Simulation summary

Within PBEsol, Mg2Zn3S4Se (Cm) is found to have a mean atomic volume of 21.1 Å³ per atom.
Within r²SCAN, the TaNb2Mo2Si10 (010) surface (Fmmm) (8.0 Å thick) is found to have a DOS within ~0.2 eV of E_F of 0.398 states/eV per atom.
Within r²SCAN, Sc2IrNi3 (R-3m) is found to have an a of 4.835 Å, a lattice parameter c of 12.59 Å, a ρ of 8.952 g/cc, a mean nearest-neighbor separation of 2.578 Å and a mean separation ⟨d⟩ between nickel and its 6 closest neighbors of 2.452 Å.
Within MACE-MPA-0 (machine-learned potential), Co at the Si position (site 2 of 2) in Pd2Si (dipalladium silicide) (P31m) (on 1 of 9 sublattice sites) is found to have an energy of substitution of 2.40 eV.
Within HSE06, the Ca4Zn3In (100) surface (I4/mmm) (5.2 Å thick) (remark: doubtful: it includes the strain energy of another functional's geometry) is found to have a γ_surf of 0.65 J/m².
Within MACE-MPA-0 (machine-learned potential), Zr4TiMn7V4 (I4mm) is found to have a v_t (polycrystal) of 2.354 km s⁻¹ and a θ_D^el of 324.1 K.
LaNiAl4Ge2 (R-3m) was studied in PET-OMat-S (machine-learned potential), where its isotropic shear modulus μ (Hill approximation) equals 43.73 GPa, its Hill Young's modulus E_H equals 110.5 GPa, its elastic tensor component C11 equals 139.5 GPa, its elastic tensor component C12 equals 44.41 GPa, its elastic tensor component C13 equals 51.26 GPa and its elastic tensor component C33 equals 128.7 GPa.
Within HSE06, the BaMnP (100) surface (P4/nmm) (9.4 Å thick) is found to have a DOS within ~0.2 eV of E_F of 0.445 states/eV per atom, a spin polarisation near the Fermi level of -12.12 % and a max. atomic spin moment m_s of 3.029 μ_B.
Sn at the Si position in stannite-type Cu2ZnSiTe4 (on 1 of 4 sublattice sites) was studied in vdW-DF3-opt1, where its calculated E_LUMO − E_HOMO equals 0.000 eV.
Within PBEsol, RhPd5Au3 (Imm2) is found to have a mean atomic volume of 15.2 Å³ per atom.
Within r²SCAN, a neutral Ag vacancy defect in Ag6Al (R-3) (Al-rich environment, 28 atoms per supercell) is found to have a formation enthalpy of 0.74 eV.
TiPd2In (P63/mmc) was studied in BEEF-vdW, where its calculated energy gap equals 0.00 eV.
Within r²SCAN, a neutral Al vacancy defect (next to 4 Ag and 8 Al) in Ag6Al5 (Cm) (33-atom simulation cell) is found to have a mean outward relaxation of the nearest neighbours around the defect of -0.027 Å and a largest atomic shift in the host crystal of 0.097 Å.
Neutral antisite Ta on the Ru sublattice (8-fold site) in Ti3TaRu4 (P4/mmm) (32-atom simulation cell) was studied in r²SCAN, where its mean outward relaxation of the nearest neighbours around the defect equals 0.011 Å and its largest atomic shift in the host crystal equals 0.049 Å.
Within PET-OMat-S (machine-learned potential), Sn3Ge3SeS3Te2 (Cm) is found to have a ΔH_f of -0.27 eV atom⁻¹.
Within r²SCAN, Cu at the Pd position (5-fold site) in La2Pd3InSi4 (P-4m2) (on 1 of 12 sublattice sites) is found to have an a of 4.282 Å, a lattice parameter c of 10.41 Å, an average nearest-neighbor distance at the 5-coordinate dopant site of 2.411 Å and a relative change in mean atomic volume of -0.437 %.
A (10-11) film of Mn3Sn2 (about 9 Å thick) was studied in r²SCAN (remark: not the ground state; doubtful: the result may owe much to the strain of another method's geometry), where its magnetic moment equals 1.69 μB/atom.
Ca4La (R-3m) was studied in vdW-DF-C09, where its calculated energy gap equals 0.00 eV.
CuSiO3 (Pmma) was studied in optB88-vdW+U (remark: not the ground state), where its calculated E_LUMO − E_HOMO equals 1.964 eV.
Nb at the Ti position in Sr3Ti2RuO9 (Cmmm) (on 1 of 4 sublattice sites) was studied in LDA, where its DOS within ~0.4 eV of E_F equals 0.226 states/eV per atom, its total magnetic moment per cell equals 0.999 μ_B and its max. atomic spin moment m_s equals 0.370 μ_B.
Si5Ge3Sn2 (Cm) was studied in r²SCAN (remark: doubtful: the gap is so narrow that the bands may be inverted), where its harmonic mean of the directional hole effective masses equals 0.145 m0.
Within r²SCAN, the Ti2VMoC4 (11-20) surface (R3m) (4.5 Å thick) is found to have a WF of 4.12 eV.
Within r²SCAN, the Pt5PdCu4 (110) surface (P4/mmm) (7.7 Å thick) is found to have a γ_surf of 1.95 J/m².
Within PBEsol, a (100)-oriented film of LaPtAuSi2 (around 11 Å in thickness, indices relative to the ordered structure's axes, outermost Au exchanged for Cu) is found to have a WF of 4.04 eV.
The (11-20) surface of MgCd2ZnSe4 (P3m1) (10.5 Å film) was studied in PBEsol, where its calculated E_g^dir equals 1.729 eV.
Within HSE03, the Hf4ZnInC2 (11-20) surface (P-6m2) (8.2 Å thick) is found to have a DOS within ~0.2 eV of E_F of 0.546 states/eV per atom.
I at the Cl position in TlHClBr (Cm) (on 1 of 8 sublattice sites) was studied in HSE06, where its calculated largest eigenvalue gap in the neighborhood of the Fermi level equals 4.087 eV and its calculated E_LUMO − E_HOMO equals 4.087 eV.
Within r²SCAN, SrPdIn2Ga2 (Cmc21) is found to have an average Ga nearest-neighbor distance of 2.799 Å.
Within sX-LDA, Mg2Cd2S3Se (Cm) is found to have a calculated E_g^dir of 2.341 eV.
The (001) surface of NiSe (P42/mnm) (10.7 Å film) was studied in HSE06 (remark: doubtful: it includes the strain energy of another functional's geometry), where its γ_surf equals 0.62 J/m².
Within r²SCAN, the Fr2RbNbTe4 (100) surface (I-42m) (9.2 Å thick) (remark: doubtful: the cells may differ in a second way, such as a distortion that only some of them made, so their differences needn't come from the stated change) is found to have a γ_surf of 0.13 J/m².
Within PBEsol, a neutral Sr vacancy (4-fold site) in Sr4ZnIn (P4/mmm) (24-atom cell) (remark: doubtful: a label or description may not fit the structure that was computed) is found to have a DOS within ~0.4 eV of E_F of 0.831 states/eV per atom.